PBEsol gives an In dopant on a Zn site (In_Zn) in ordered ZnSe0.25S0.75 (P-43m) (1/16 substitution) a net spin moment of the cell of 0.926 μB and a largest spin moment on one atom of 0.147 μB. PBE predicts that an O dopant on a F site (O_F) in AgAuF4 (silver tetrafluoroaurate) (I4/mcm) (6.25% O doping) has a net spin moment of the cell of 1 μB and a largest spin moment on one atom of 0.222 μB. LDA predicts that a Cl dopant on an O site (Cl_O) (site 2 of 3) in CrO3 (chromium trioxide) (Ama2) (1/24 substitution) has a net spin moment of the cell of 1 μB and a largest spin moment on one atom of 0.959 μB. PBE gives a N dopant on an O site (N_O) in ZrO2 (zirconia) (P42/nmc) (12.5% N doping) a net spin moment of the cell of 1 μB and a largest spin moment on one atom of 0.513 μB. PBE predicts that an In dopant on a Mg site (In_Mg) in rutile magnesium fluoride (1/8 substitution) (remark: doubtful: the moment doesn't fit the electron count, so bands are partly filled on this k-mesh) has a net spin moment of the cell of 0.631 μB and a largest spin moment on one atom of 0.281 μB. AM05 gives a P dopant on an O site (P_O) (next to 3 Cd and 1 Mg) in MgCdZnO3 (P3m1) (1/18 substitution) a net spin moment of the cell of 1.076 μB and a largest spin moment on one atom of 0.290 μB. PBE gives Li substituting for Mg in MgGeP2 (I-42d) (1 in 8) (remark: doubtful: the moment doesn't fit the electron count, so bands are partly filled on this k-mesh) a net spin moment of the cell of 0.626 μB and a largest spin moment on one atom of 0.044 μB. LDA predicts that a neutral Cd vacancy (site 3 of 5) in Cd5HgS6 (Pm) (24-atom cell) (remark: doubtful) has a net spin moment of the cell of 0.156 μB and a largest spin moment on one atom of 0.055 μB.